First-principles data

AlGaSeSTe [Cc, monoclinic] | WC | onset of strong absorption (10 per μm) 2.563 eV | reflectance at 589 nm 27.88 % | refractive index at 589 nm 3.231 | extinction coefficient at 589 nm 0.141 | refractive index at 193 nm 1.839 | extinction coefficient at 193 nm 2.077
SnSi$_3$ [P1, triclinic] | BEEF-vdW | onset of strong absorption (10 per μm) 1.416 eV | reflectance at 589 nm 59.18 % | refractive index at 589 nm 6.128 | extinction coefficient at 589 nm 3.040 | refractive index at 193 nm 0.720 | extinction coefficient at 193 nm 2.539
cotunnite HfO2 [Pnma] | rMS-RPBEl | onset of strong absorption (10 per μm) 5.389 eV | reflectance at 589 nm 16.93 % | refractive index at 589 nm 2.398 | extinction coefficient at 589 nm 0.000 | refractive index at 193 nm 3.316 | extinction coefficient at 193 nm 0.874; vs measured: HfO2 (phase not stated): refractive index = 1.95 (infrared)
Mg$_2$TeSe [P4/mmm, tetragonal] | hybrid DFT (HSE06) | onset of strong absorption (10 per μm) 3.688 eV | reflectance at 589 nm 21.80 % | refractive index at 589 nm 2.752 | extinction coefficient at 589 nm 0.011 | refractive index at 193 nm 2.214 | extinction coefficient at 193 nm 2.217